r2SCAN predicts that PrPmO4 (space group Cm) has a nearest-neighbour O–O distance of 1.49 Å, a nearest-neighbour bond length d(Pm–O) of 2.34 Å and a nearest-neighbour bond length d(Pr–O) of 2.36 Å.
r2SCAN predicts that FeVTi2 (space group P4/mmm) has a nearest-neighbour bond length d(Ti–Fe) of 2.59 Å and a nearest-neighbour bond length d(Ti–V) of 2.72 Å.
r2SCAN predicts that GaV7 (space group I4/mmm) has a nearest-neighbour V–V distance of 2.55 Å and a nearest-neighbour bond length d(V–Ga) of 2.65 Å.
r2SCAN predicts that Al3AuPt2Zr3 (space group P-62m) has a nearest-neighbour bond length d(Pt–Al) of 2.60 Å, a nearest-neighbour bond length d(Au–Al) of 2.65 Å and a nearest-neighbour bond length d(Zr–Pt) of 2.87 Å.